First-principles data

| Crystal | System | Method | Remark | Result |
|---|---|---|---|---|
| reaction [As(HPO4)(OH)4]⁻(aq) ⇌ [AsO2(HPO4)(OH)]²⁻(aq) + H2O + H⁺(aq) | ligand, in any protonation state: phosphate | LC-ωPBE-D3(BJ)/SMD//B3LYP-D4 with no outer waters and a literature proton hydration energy | the same calculation in ωB97M-V/SMD missed its lab check; the method's mean absolute error on like measurements is 4.1 log units | pKa at 25 °C 4.7 |
| the aqueous equilibrium [Mg(C2H5O7P2)(H2O)4]⁻ ⇌ [Mg(C2H4O7P2)(H2O)4]²⁻ + H⁺ | ligand, in any protonation state: 1-hydroxyethane-1,1-diphosphonate | PBE0-D3(BJ)/SMD//B3LYP-D4 with 12 explicit outer waters | the same calculation in ωB97M-V/SMD missed its lab check; the method's mean absolute error on like measurements is 2.2 log units | pKa at 25 °C 6.2 |
| [Co(HSO4)(H2O)5]²⁺(aq) ⇌ [Co(SO4)(H2O)5]⁺(aq) + H⁺(aq) | ligand, in any protonation state: sulfate | ωB97M-V/SMD//B3LYP-D4 with 12 explicit outer waters plus a DLPNO-CCSD(T) correction found without them | the same calculation in ωB97M-V/SMD missed its lab check; the method's mean absolute error on like measurements is 1.9 log units | pKa at 25 °C -8.2 |
| [Ta(C2H3O2)2(OH)3](aq) + H2O ⇌ [TaO(C2H3O2)2(OH)2(H2O)]⁻(aq) + H⁺(aq) | ligand, in any protonation state: acetate | LC-ωPBE-D3(BJ)/SMD//B3LYP-D4 with no outer waters and a literature proton hydration energy | the same calculation in ωB97M-V/SMD missed its lab check; the method's mean absolute error on like measurements is 4.1 log units | pKa at 25 °C 6.1 |
| [Au(C3H3O4)(H2O)3]²⁺(aq) ⇌ [Au(C3H3O4)(OH)(H2O)2]⁺(aq) + H⁺(aq) | ligand, in any protonation state: malonate | r2SCAN-D4/SMD//B3LYP-D4 with no outer waters and a literature proton hydration energy | the same calculation in ωB97M-V/SMD missed its lab check; the method's mean absolute error on like measurements is 4.0 log units | pKa at 25 °C -12.5 |
| the aqueous equilibrium [WO2(C2HO4)(C2H2O4)(OH)(H2O)] ⇌ [WO2(C2HO4)(C2O4)(H2O)]⁻ + H2O + H⁺ | ligand, in any protonation state: oxalate | r2SCAN-D4/SMD//B3LYP-D4 with no outer waters and a literature proton hydration energy | the same calculation in ωB97M-V/SMD missed its lab check; the method's mean absolute error on like measurements is 4.0 log units | pKa at 25 °C -8.7 |
| aqueous deprotonation reaction [Mn(H3SiO4)(H2O)5]⁺ → [Mn(H3SiO4)(OH)(H2O)4] + H⁺ | ligand, in any protonation state: silicate | LC-ωPBE-D3(BJ)/SMD//B3LYP-D4 with no outer waters and a literature proton hydration energy | the same calculation in ωB97M-V/SMD missed its lab check; the method's mean absolute error on like measurements is 4.1 log units | pKa at 25 °C 12.3 |
| aqueous dissociation ([Bi(C2H7O7P2)(H2O)7]^2+ = [Bi(C2H6O7P2)(H2O)6]^+ + H2O + H^+) | ligand, in any protonation state: 1-hydroxyethane-1,1-diphosphonate | ωB97M-V/SMD//B3LYP-D4 with 12 explicit outer waters | this method missed its lab check; the method's mean absolute error on like measurements is 1.6 log units | pKa at 25 °C -3.3; standard Gibbs energy of reaction at 25 °C -19.0 kJ/mol |
| acid dissociation [WO2(C2H3O2)(OH)(H2O)2] ⇌ [WO2(C2H3O2)(OH)2(H2O)]⁻ + H⁺ in water | ligand, in any protonation state: acetate | r2SCAN-D4/SMD//B3LYP-D4 with 12 explicit outer waters | the same calculation in ωB97M-V/SMD missed its lab check; the method's mean absolute error on like measurements is 2.6 log units | pKa at 25 °C 2.8 |
| Cd(C4H4O6)(H2O)5(aq) = Cd(C4H4O6)(OH)(H2O)2⁻ + 2 H2O + H⁺ | ligand, in any protonation state: L-tartrate | r2SCAN-D4/SMD//B3LYP-D4 with 12 explicit outer waters | the same calculation in ωB97M-V/SMD missed its lab check; the method's mean absolute error on like measurements is 2.6 log units | pKa at 25 °C 6.4 |
| reaction of [Cd(C2H7NO)(H2O)4]²⁺ with H2O in water to give [Cd(C2H7NO)(OH)(H2O)4]⁺ and H⁺ | ligand, in any protonation state: ethanolamine | DLPNO-CCSD(T)/CBS//B3LYP-D4 plus ωB97M-V/SMD solvation with no outer waters and a literature proton hydration energy | the same calculation in ωB97M-V/SMD missed its lab check; the method's mean absolute error on like measurements is 4.4 log units | pKa at 25 °C 13.2 |
| the aqueous equilibrium [Pb(C5H7O2)(H2O)3]⁺ ⇌ [Pb(C5H7O2)(OH)] + 2 H2O + H⁺ | ligand, in any protonation state: acetylacetonate | ωB97M-V/SMD//B3LYP-D4 with no outer waters and a literature proton hydration energy | this method missed its lab check; the method's mean absolute error on like measurements is 4.1 log units | pKa at 25 °C 5.8; standard Gibbs energy of reaction at 25 °C 33.4 kJ/mol |
| acid dissociation [Hg(C3H4N2)(H2O)5]²⁺ ⇌ [Hg(C3H4N2)(OH)(H2O)]⁺ + 3 H2O + H⁺ in water | ligand, in any protonation state: pyrazole | LC-ωPBE-D3(BJ)/SMD//B3LYP-D4 with no outer waters and a literature proton hydration energy | the same calculation in ωB97M-V/SMD missed its lab check; the method's mean absolute error on like measurements is 4.1 log units | pKa at 25 °C -4.4 |
| reaction [Ce(H2PO4)2(H2O)6]⁺ ⇌ [Ce(HPO4)(H2PO4)(H2O)4] + 2 H2O + H⁺ in aqueous solution | ligand, in any protonation state: phosphate | LC-ωPBE-D3(BJ)/SMD//B3LYP-D4 with no outer waters and a literature proton hydration energy | the same calculation in ωB97M-V/SMD missed its lab check; the method's mean absolute error on like measurements is 4.1 log units | pKa at 25 °C 3.6 |
| the aqueous equilibrium [Hf(C2O4)2(H2O)4] ⇌ [Hf(C2O4)2(OH)(H2O)2]⁻ + H2O + H⁺ | ligand, in any protonation state: oxalate | r2SCAN-D4/SMD//B3LYP-D4 with no outer waters and a literature proton hydration energy | the same calculation in ωB97M-V/SMD missed its lab check; the method's mean absolute error on like measurements is 4.0 log units | pKa at 25 °C -1.7 |
| equilibrium [Ce(C2H4O2)(OH)(H2O)7]³⁺ ⇌ [Ce(C2H3O2)(OH)(H2O)6]²⁺ + H2O + H⁺ in aqueous solution | ligand, in any protonation state: acetate | ωB97M-V/C-PCM//B3LYP-D4 with no outer waters and a literature proton hydration energy | the same calculation in ωB97M-V/SMD missed its lab check | pKa at 25 °C -14.7 |
| aqueous deprotonation reaction [Mg(NO3)(H2O)5]⁺ → [Mg(NO3)(OH)(H2O)4] + H⁺ | ligand, in any protonation state: nitrate | PBE0-D3(BJ)/SMD//B3LYP-D4 with 12 explicit outer waters | the same calculation in ωB97M-V/SMD missed its lab check; the method's mean absolute error on like measurements is 2.2 log units | pKa at 25 °C 6.3 |
| aqueous equilibrium [Bi(C2H8NO)(OH)(H2O)5]³⁺ ⇌ [Bi(C2H7NO)(OH)(H2O)3]²⁺ + 2 H2O + H⁺ | ligand, in any protonation state: ethanolamine | ωB97M-V/SMD//B3LYP-D4 with 12 explicit outer waters | this method missed its lab check; the method's mean absolute error on like measurements is 1.6 log units | pKa at 25 °C 2.1; standard Gibbs energy of reaction at 25 °C 11.8 kJ/mol |
| acid dissociation [WO2(C3H3O4)2(H2O)] ⇌ [WO2(C3H3O4)2(OH)]⁻ + H⁺ in water | ligand, in any protonation state: malonate | LC-ωPBE-D3(BJ)/SMD//B3LYP-D4 with no outer waters and a literature proton hydration energy | the same calculation in ωB97M-V/SMD missed its lab check; the method's mean absolute error on like measurements is 4.1 log units | pKa at 25 °C -4.9 |
| aqueous deprotonation reaction [In(CH2N5)(CH3N5)(OH)(H2O)3]⁺ → [In(CH2N5)2(OH)(H2O)3] + H⁺ | ligand, in any protonation state: 5-aminotetrazolate | LC-ωPBE-D3(BJ)/SMD//B3LYP-D4 with no outer waters and a literature proton hydration energy | the same calculation in ωB97M-V/SMD missed its lab check; the method's mean absolute error on like measurements is 4.1 log units | pKa at 25 °C 7.0 |
| [Ce(C2H5NO2)(OH)(H2O)5]3+ = [CeO(C2H5NO2)(H2O)5]2+ + H+ (aqueous) | ligand, in any protonation state: glycinate | r2SCAN-D4/SMD//B3LYP-D4 with no outer waters and a literature proton hydration energy | the same calculation in ωB97M-V/SMD missed its lab check; the method's mean absolute error on like measurements is 4.0 log units | pKa at 25 °C 1.9 |
| the aqueous equilibrium [Y(C6H5O2)(H2O)6]²⁺ + H2O ⇌ [Y(C6H4O2)(H2O)7]⁺ + H⁺ | ligand, in any protonation state: catecholate | LC-ωPBE-D3(BJ)/SMD//B3LYP-D4 with no outer waters and a literature proton hydration energy | the same calculation in ωB97M-V/SMD missed its lab check; the method's mean absolute error on like measurements is 4.1 log units | pKa at 25 °C 11.2 |
| [Bi(C2HO4)(H2O)6]²⁺(aq) ⇌ [Bi(C2O4)(H2O)6]⁺(aq) + H⁺(aq) | ligand, in any protonation state: oxalate | PBE0-D3(BJ)/SMD//B3LYP-D4 with no outer waters and a literature proton hydration energy | the same calculation in ωB97M-V/SMD missed its lab check; the method's mean absolute error on like measurements is 4.1 log units | pKa at 25 °C -3.4 |
| aqueous deprotonation reaction [Au(C2H3N3)(H2O)]⁺ → [Au(C2H3N3)(OH)] + H⁺ | ligand, in any protonation state: 1,2,4-triazole | PBE0-D3(BJ)/SMD//B3LYP-D4 with 12 explicit outer waters | the same calculation in ωB97M-V/SMD missed its lab check; the method's mean absolute error on like measurements is 2.2 log units | pKa at 25 °C 3.7 |
| the aqueous equilibrium [Sn(C6H4O2)(OH)2(H2O)2] ⇌ [Sn(C6H4O2)(OH)3(H2O)]⁻ + H⁺ | ligand, in any protonation state: catecholate | ωB97M-V/SMD//B3LYP-D4 with 12 explicit outer waters plus a DLPNO-CCSD(T) correction found without them | the same calculation in ωB97M-V/SMD missed its lab check; the method's mean absolute error on like measurements is 1.9 log units | pKa at 25 °C 4.6 |
| [Ni(C3H4N2)2(H2O)4]²⁺(aq) ⇌ [Ni(C3H4N2)2(OH)(H2O)3]⁺(aq) + H⁺(aq) | ligand, in any protonation state: imidazole | r2SCAN-D4/SMD//B3LYP-D4 with 12 explicit outer waters | the same calculation in ωB97M-V/SMD missed its lab check; the method's mean absolute error on like measurements is 2.6 log units | pKa at 25 °C 6.5 |
| aqueous deprotonation reaction [Pt(C2H3O2)(H2O)3]⁺ → [Pt(C2H3O2)(OH)(H2O)2] + H⁺ | ligand, in any protonation state: acetate | LC-ωPBE-D3(BJ)/SMD//B3LYP-D4 with no outer waters and a literature proton hydration energy | the same calculation in ωB97M-V/SMD missed its lab check; the method's mean absolute error on like measurements is 4.1 log units | pKa at 25 °C 3.9 |
| aqueous deprotonation reaction [Sn(CH3N5)(OH)(H2O)2]⁺ → [Sn(CH2N5)(OH)(H2O)2] + H⁺ | ligand, in any protonation state: 5-aminotetrazolate | r2SCAN-D4/SMD//B3LYP-D4 with 12 explicit outer waters | the same calculation in ωB97M-V/SMD missed its lab check; the method's mean absolute error on like measurements is 2.6 log units | pKa at 25 °C 0.6 |
| the aqueous equilibrium [Cd(C6H5O2)(H2O)4]⁺ ⇌ [Cd(C6H4O2)(H2O)3] + H2O + H⁺ | ligand, in any protonation state: catecholate | r2SCAN-D4/SMD//B3LYP-D4 with no outer waters and a literature proton hydration energy | the same calculation in ωB97M-V/SMD missed its lab check; the method's mean absolute error on like measurements is 4.0 log units | pKa at 25 °C 8.0 |
| the aqueous equilibrium [Ba(C2H4NO2)(H2O)8]⁺ ⇌ [Ba(C2H4NO2)(OH)(H2O)6] + H2O + H⁺ | ligand, in any protonation state: glycinate | LC-ωPBE-D3(BJ)/SMD//B3LYP-D4 with no outer waters and a literature proton hydration energy | the same calculation in ωB97M-V/SMD missed its lab check; the method's mean absolute error on like measurements is 4.1 log units | pKa at 25 °C 18.7 |
| [Co(C2H3N3)2(H2O)4]²⁺(aq) ⇌ [Co(C2H2N3)(C2H3N3)(H2O)4]⁺(aq) + H⁺(aq) | ligand, in any protonation state: 1,2,4-triazole | LC-ωPBE-D3(BJ)/SMD//B3LYP-D4 with no outer waters and a literature proton hydration energy | the same calculation in ωB97M-V/SMD missed its lab check; the method's mean absolute error on like measurements is 4.1 log units | pKa at 25 °C 8.4 |
| acid dissociation [Ti(C2H4NO2)2(OH)2] ⇌ [TiO(C2H4NO2)2(OH)]⁻ + H⁺ in water | ligand, in any protonation state: glycinate | ωB97M-V/SMD//B3LYP-D4 with 12 explicit outer waters | this method missed its lab check; the method's mean absolute error on like measurements is 1.6 log units | pKa at 25 °C 3.9; standard Gibbs energy of reaction at 25 °C 22.1 kJ/mol |